| crystal | space group | method | lowest optical phonon at the zone centre (negative if imaginary) [cm⁻¹] |
|---|---|---|---|
| Ga3NPSb | Cm | MACE-MPA-0 (machine-learned potential) | 68.27 |
| Ni5Ga2Sb | I4/mmm | SevenNet-0 (machine-learned potential) | 82.52 |
| Y3NbRu4 | P4/mmm | DFT (PBEsol) | 55.71 |
| CaCuSn | P-62m | PET-OMAD-S (machine-learned potential) | 90.59 |
| Ba3IrO7 | P4/mbm | DFT (PBEsol) | -62.76 |
| Ta2Mo9 | P-1 | EAM (force field) | 100.9 |
| Sb2Te3 | Fdd2 | PET-MAD-S 1.6 (machine-learned potential) | -38.03 |
| Ba5CaMg4 | P4/mmm | MACE-MPA-0 (machine-learned potential) | 30.12 |